PBEsol+DMFT predicts that the Co-Pt compound CoPt$_4$ in C2/m has a largest lasting moment of a d shell in the paramagnet of 1.657 μB and a largest instantaneous moment of a d shell of 1.925 μB.